Q: What does LAK on r²SCAN geometries give for an H atom (no metal; nearest O at 2.08 and 2.44 Å) with the most spin in its sphere at interstitial H (charge 0; as unbonded H; nearest metals Zn at 2.4 Å, Ga at 2.6 Å, Ga at 2.7 Å, Ga at 2.7 Å and Ga at 2.8 Å) in non-crystalline Ga-Zn oxide of metal composition Ga:Zn = 5:1 (remark: a learned potential made the glass; this form is never the stable one in HSE06)?
A: The ¹H a$_{iso}$ is 1260 MHz, the weakest principal hyperfine coupling to the hydrogen-1 nucleus is 1255 MHz, the middle eigenvalue of the ¹H hyperfine matrix (ordered by magnitude) is 1262 MHz and the principal ¹H hyperfine coupling constant of greatest magnitude is 1263 MHz.